Calculated properties

When CrRh2Sn in Fm-3m is calculated with PBEsol+SOC, the electronic DOS in a window of about ±0.2 eV centered on the Fermi energy is 0.732 states/eV per atom, the maximum site-projected spin moment is 3.015 μB and the maximum absolute local orbital moment is 0.015 μB.

We ran PBEsol on LiMgCoPb in F-43m (with the lattice vectors of LiMgPtPb) and found that its electronic DOS in a window of about ±0.2 eV centered on the Fermi energy is 0.797 states/eV per atom, its average band velocity magnitude at EF is 3.799 10⁵ m/s, its electron spin polarization in an energy window around EF is -37.34 %, its isotropic shear modulus μ (Hill approximation) is 29.59 GPa, its modulus of elasticity (Hill average) is 69.86 GPa and its single-crystal elastic constant C11 is 60.01 GPa.

We ran MS-PBEl on CoAg2Cu3 in P3m1 and found that its electronic DOS in a window of about ±0.2 eV centered on the Fermi energy is 0.426 states/eV per atom and its maximum site-projected spin moment is 1.981 μB.

When Ag2PbSnO4 in P-6m2 (on the lattice of Na2PbSnO4) is calculated with LDA, the electronic DOS in a window of about ±0.2 eV centered on the Fermi energy is 0.127 states/eV per atom.

When NbSnS2Se2 in P-3m1 is calculated with rVV10, the electronic DOS in a window of about ±0.2 eV centered on the Fermi energy is 0.415 states/eV per atom.

We ran LDA on CaYZn2Ga2 in P-3m1 and found that its electronic DOS in a window of about ±0.2 eV centered on the Fermi energy is 0.422 states/eV per atom.

We ran r2SCAN on VFe5Al4 in P4/mmm and found that its electronic DOS in a window of about ±0.2 eV centered on the Fermi energy is 0.498 states/eV per atom, its electron spin polarization in an energy window around EF is -21.97 %, its maximum site-projected spin moment is 2.454 μB and its local orbital moment on the most magnetic species is 0.021 μB.

We ran rev-vdW-DF2 on Hf5Pb in Cmmm and found that its electronic DOS in a window of about ±0.2 eV centered on the Fermi energy is 0.861 states/eV per atom.

When MgAu5Hg2 in I4/mmm is calculated with WC, the electronic DOS in a window of about ±0.2 eV centered on the Fermi energy is 0.305 states/eV per atom.

When Mo2V2C3 in R3m (at 12 gigapascals) is calculated with PBEsol, the electronic DOS in a window of about ±0.2 eV centered on the Fermi energy is 0.550 states/eV per atom.

We ran PBEsol on Cd4GeTe5 in R-3m and found that its electronic DOS in a window of about ±0.2 eV centered on the Fermi energy is 0.294 states/eV per atom.

When CoCuAuAgSn4 in Cm is calculated with PBEsol, the electronic DOS in a window of about ±0.2 eV centered on the Fermi energy is 0.534 states/eV per atom, the electron spin polarization in an energy window around EF is -7.53 % and the maximum site-projected spin moment is 0.177 μB.